## Co₂FeSb₂Sc (1 0 0) surface in Pmn2₁, 8.3 Å film
PBEsol results
mean nearest-neighbour (NN) spacing: 2.406 Å
z_max − z_min of the slab's atomic positions: 6.563 Å
shortest interatomic distance: 2.280 Å

## Al₂CuHf₂Ni₃ (112̄0) surface in P3m1, 6.1 Å film
r2SCAN results
mean nearest-neighbour (NN) spacing: 2.460 Å
z_max − z_min of the slab's atomic positions: 4.271 Å
shortest interatomic distance: 2.358 Å

## HgGaSbTe in R3m, (11-20) surface, 6.6 Å film
r2SCAN results
mean nearest-neighbour (NN) spacing: 2.659 Å
z_max − z_min of the slab's atomic positions: 4.924 Å
shortest interatomic distance: 2.593 Å

## GaNi₄SbZr₂ (101̄0) surface in P3̄m1, 10.7 Å film
r2SCAN results
mean nearest-neighbour (NN) spacing: 2.469 Å
z_max − z_min of the slab's atomic positions: 9.301 Å
shortest interatomic distance: 2.352 Å